First-principles data

formula, space group, system, functional, remark, result
rhombohedral ordered Li₃Cd₀.₅Zn₀.₅, "R-3m, No. 166", (0001) plane strained biaxially by -2.4%, GGA-PBE, -, density of states within about 0.2 eV of the Fermi energy 0.427 states/eV per atom
trigonal Ti₂Te₃, "P-31c, No. 163", +1.6% axial strain in the [0001] direction, r²SCAN, -, average volume per atom 26 Å^3/atom
trigonal Ga₂AlPAs₂, "P3m1, No. 156", -, LDA, -, theoretical E_g 0.9 eV
rhombohedral CdHfO₃, "R3c, No. 161", -, r²SCAN, -, theoretical smallest valence-to-conduction band gap at the same k-point 3.063 eV
tetragonal ZnCr₂O₄, "I4₁/amd, No. 141", -, LDA, -, orientationally averaged effective hole mass (harmonic average) 2.241 m₀; maximum spin magnetic moment on a single atom 2.561 Bohr magnetons
rhombohedral AgCuPdSn, "R3m, No. 160", -, GGA-PBEsol, -, formation energy per atom -0.2 eV per atom
WTe₂, -, "2D form, uniaxial ΔL/L_0 = +1.6% along the in-plane direction orthogonal to a shortest lattice vector", Stillinger-Weber (force field), -, lowest zone-center optical phonon frequency (negative if imaginary) 111.1 cm-1
orthorhombic Ti₃Al₅, "Pmmm, No. 47", -1% axial strain in the [100] direction, GGA-PBEsol, -, cell parameter a 3.849 angstrom; length of lattice vector b 4.015 angstrom; c lattice constant 8.082 angstrom; density 3.703 g/cc; mean nearest-neighbour distance 2.736 angstrom; smallest first-neighbour distance of aluminum 2.705 angstrom
orthorhombic NiCoB₂, "Pmn2₁, No. 31", -, SevenNet-l3i5 (machine-learned potential), -, polycrystalline shear modulus in the Voigt-Reuss-Hill approximation 86.42 GPa; modulus of elasticity (Hill average) 235.9 GPa
TaW3S2Se6, Pm, +1.5% uniaxial strain along [001], GFN1-xTB (tight binding), -, density of states within about 0.4 eV of the Fermi energy 0.277 states/eV per atom; energy difference ΔE with respect to the unstrained lattice 0.864 meV per atom; uniaxial stress (tension positive) 1.002 GPa
VTeSe, -, "2D form, lattice parameters set to NbTeSe values", GGA-PBE, -, lowest zone-center optical phonon frequency (negative if imaginary) 95.21 cm-1
trigonal ordered Ga₀.₅Al₀.₅N, "P3m1, No. 156", sheared by +6.75% between the [11-20] and [1-100] axes, PBE0@PBE, -, theoretical E_g 4.8 eV
trigonal GaYP₂, "P3m1, No. 156", -, r²SCAN, -, average volume per atom 26 Å^3/atom
rock-salt ZrN, "Fm-3m, No. 225", -, r²SCAN, without LO-TO splitting, highest-frequency Γ mode without LO–TO splitting 488 cm-1
Hf3ZrSe8, -, "sheet, +1.5% biaxial strain in its plane", GGA-PBE, -, theoretical E_g 0.7 eV
rhombohedral SrB₂SnO₆, "R-3, No. 148", lattice parameters set to CaB₂SnO₆ values, mBJ, -, theoretical smallest valence-to-conduction band gap at the same k-point 6.300 eV